lithium hexafluorotitanate (P3̄1m, no. 162) by r²SCAN -> clamped-ion permittivity ε∞ computed with the r2SCAN functional 2.46
Rh₁₄Cu₆Sn₉ (C2/m, no. 12), (001) face by r²SCAN -> ΔE_ads of undissociated CH₄ at the r²SCAN level -0.17 eV
actinium oxyiodide (P4/nmm, no. 129) by r²SCAN+rVV10 -> formation energy -3.11 eV per atom
Rb2LaBrF4 (P4/mmm) by r²SCAN+D3 -> formation energy -3.52 eV per atom
VIrGe (Pnma, no. 62), H interstitial defect (Hᵢ) by r²SCAN -> binding energy for single-H insertion -0.33 eV, volume change on inserting one H atom 2.6 Å3, Δμ_tot of the cell upon incorporation of a single H atom 0.04 μ_B
RaThN₂ (R3̄m, no. 166) by r²SCAN -> calculated minimum direct band gap 0.22 eV
Co₂₀Ga₃B₆ (Fm3̄m, no. 225) by r²SCAN -> max. atomic moment 1.56 μ_B, magnetic polarization J 0.97 T, unsigned degree of spin polarisation at EF 48 %, energy by which FM order is favored over the best competing order 52 meV per magnetic atom
CaMgSc2O5 (Cmcm) by r²SCAN -> D_calc 3.80 g/cm3, energy of cohesion 6.40 eV per atom
Sm₂YbCF₄ (R3̄m, no. 166) by r²SCAN (remark: 4f moments left out; the magnetic order is undecided) -> total magnetic moment per atom 0.03 Bohr magnetons per atom
RbLuMo₂O₈ (P3̄m1, no. 164) by r²SCAN -> volume per atom 19.5 Å³/atom
LaPt₂Si (Cmcm, no. 63) by r²SCAN -> formation energy -1.23 eV per atom
HfN gate on the HfO₂/SiO₂ bilayer dielectric (2.4 nm/0.5 nm) with 2 carbon and 1 nitrogen atoms incorporated in the oxygen plane and 1 aluminum atom(s) in the cap plane by VASP (PBE) -> threshold voltage Vth 0.328 V, log10 of the gate leakage current density -5.60 A/cm², sheet carrier concentration in the channel 5.96 10¹²/cm², effective WF 4.53 eV
ThRuSn (Pnma) by r²SCAN -> D_calc 10.96 g/cm3, energy of cohesion 5.75 eV per atom, D(EF) 0.351 per eV per atom
Cu_(1−x)In_x (x = 0.07%) with 120 nm crystallites and Σ5(310) grain boundaries by PBE activation and segregation energies in a Korhonen-type stress, solute and void model -> log₁₀ of the time to failure in hours 2.71
LiTaN2 (I41/amd) by r²SCAN -> total magnetic moment per atom 0.00 Bohr magnetons per atom
YSF (P63/mmc) by r²SCAN -> formation energy -3.31 eV per atom
BaSbO₂Cl (Cmcm, no. 63) by HSE -> calculated band-gap energy 3.98 eV
ZrTc2Sb (Fm-3m), (110) surface by RPBE (remark: on (110), nearest to Tc and Zr) -> RPBE energy barrier for dissociative chemisorption of N₂(g) 0.05 eV
Si: the Si(001) surface with 1 B, 1 P and 3 H added, and 1 Si removed, structure 4639b2 by our DFT code (PBEsol) -> E_rel (start = 0) -0.19 eV
CaAl₂Se₄ (Cccm, no. 66) by r²SCAN -> calculated minimum direct band gap 3.67 eV
YSc(PO₄)₂ (I4̄m2, no. 119) by r²SCAN -> clamped-ion permittivity ε∞ computed with the r2SCAN functional 3.34
HgTh(AsO₄)₂ (I4̄m2, no. 119) by r²SCAN+rVV10 -> highest hole effective mass in any crystal direction 11.75 m_e, splitting between the top two valence bands at the VBM 0.68 eV, smallest vertical gap to the next band up among states near the conduction band edge 2.76 eV, minimum VB1–VB2 splitting over states near the VBM 0.30 eV
KNaLaTaO₅ (P4/nmm, no. 129) by r²SCAN -> total magnetic moment per atom 0.00 Bohr magnetons per atom
K₄Zr₆SbTe₁₁ (Pm, no. 6) by r²SCAN -> D_calc 4.91 g/cm3, energy of cohesion 4.09 eV per atom, D(EF) 0.383 per eV per atom
CsCaP (P4/nmm, no. 129) by r²SCAN+rVV10 -> volume per atom 34.1 Å³/atom
V₂Mo₅S₁₃ (R3, no. 146) by LDA -> max. atomic moment 1.47 μ_B, magnetic polarization J 0.00 T, energy by which FM order is favored over the best competing order -2 meV per magnetic atom
TlLaI₄ (C2/m, no. 12) by G0W0 from r²SCAN -> bandgap calculated with G0W0 3.59 eV
K₄Na₅Lu₉O₁₈ (C2/m, no. 12) by HSE -> calculated minimum direct band gap 5.37 eV
IrSi2 on Si, type A, doped to 3 × 10²⁰ cm⁻³ by VASP (PBE) -> depth of the electron chemical potential in the slab's own bands 0.00 eV, log₁₀ ρc (n-type) -9.36 Ω cm², log₁₀ of the contact resistivity for p-type doping -8.48 Ω cm²
SiCl4, 450 °C by PySCF (B3LYP, small basis) -> energy at the saddle point on the oxide surface 0.84 eV, reaction energy ΔE on oxide -0.35 eV, common logarithm of the selectivity for the oxide surface -1.55
Ga-doped Ge (10^19.7 cm⁻³) grown at 800 °C by VASP (PBEsol with hybrid band edges) -> log10 p (cm^-3) 19.70, acceptor energy level 0.00817 eV
PrNiGe (I4₁md, no. 109) by GGA-PBEsol -> volume per atom 19.9 Å³/atom